crystal & symmetry & system & method & bulk modulus [GPa] \\
\hline
FeCoRuGe & P3m1 & m/n superlattice, m = 3, n = 3 & PET-OMat-S (machine-learned potential) & 195 \\
LiAuP$_{2}$ & Cc & - & MACE-MPA-0 (machine-learned potential) & 51 \\
CoIn2 & I4/mcm & - & MACE-MPA-0 (machine-learned potential) & 72 \\
Sc3SiS2 & Immm & - & SevenNet-0 (machine-learned potential) & 83 \\